Computed values

Formula	Case	Functional	Hirshfeld charge on the Rh in the product [e]
oxidative addition [Rh(Me-amd)(CO)] + CH₄ → [RhH(Me-amd)(CH₃)(CO)] in the gas phase	Me-amd: N,N'-dimethylacetamidinate	ωB97X-D3(BJ)	0.41